gaseous Si(OH)(OtBu), name: (tert-butoxo)(hydroxo)silicon | ωB97M-V//ωB97X-D3(BJ) | ground-state multiplicity 1